Computed values

RPBE predicts that CuSn2Sb3 (Cc) (remark: −0.21 eV on another face) has a difference in adsorption energy (H minus OH) calculated with the RPBE functional of 0.09 eV. RPBE predicts that Na3SnSb3 (Cm) (remark: +1.24 eV on another face) has a difference in adsorption energy (H minus OH) calculated with the RPBE functional of 0.77 eV.